DFT-r2SCAN predicts that the Hf3VAl2C2 (11-20) surface [P3m1] (6.3 Å slab) has a density of states within about 0.2 eV of the Fermi level of 0.581 states/eV per atom.

DFT-HSE06 predicts that the Rb3CoH6 (110) surface [Fm-3m] (8.9 Å slab) has an ionization energy of 4.31 eV.

DFT-HSE06 predicts that the CsCNSe (100) surface [Pnma] (4.0 Å slab) has an ionization energy of 6.25 eV.

DFT-PBEsol predicts that neutral V(Te) in LaTeO4F [C2/m] (supercell of 28 atoms) has a net spin moment of the cell of 2 μB and a largest spin moment on one atom of 0.642 μB.

DFT-r2SCAN predicts that Ta(Sn) in chalcopyrite CdSnP2 (site fraction 1/8) has a net spin moment of the cell of 1 μB and a largest spin moment on one atom of 0.514 μB.

DFT-r2SCAN gives neutral V(Mn) in Ta2MnCo [P4/mmm] (supercell of 32 atoms) a density of states within about 0.4 eV of the Fermi level of 0.452 states/eV per atom, a spin polarisation near the Fermi level of 40.39 %, a net spin moment of the cell of 13.37 μB and a largest spin moment on one atom of 1.618 μB.

PET-OMat-S (machine-learned potential) gives SrRu2Ge2 [I4/mmm] a volume of 19.8 Å³/atom.

MEAM (force field) gives TiV3 [Cmcm] (remark: doubtful: it relaxed to a cell whose proportions differ from the given one's by over 8%) a lowest optical phonon at the zone centre (negative if imaginary) of 165.8 cm⁻¹.

r2SCAN+SOC gives Ta2CuAl5 [P4/mmm] a density of states within about 0.4 eV of the Fermi level of 0.484 states/eV per atom.

DFT-r2SCAN predicts that the (001) surface of Ti2Nb3N5 [C2/m] (14.5 Å film) has a density of states within about 0.2 eV of the Fermi level of 0.370 states/eV per atom.

DFT-HSE06 predicts that the L21 ScPt2In (110) surface (11.5 Å slab) (remark: doubtful: it includes the strain energy of another functional's geometry) has a surface energy of 1.17 J/m2.

HSEsol gives the ordered Mg0.5Hg0.5S (010) surface [Pmc2_1] (14.0 Å slab) a computed smallest direct gap of 2.345 eV.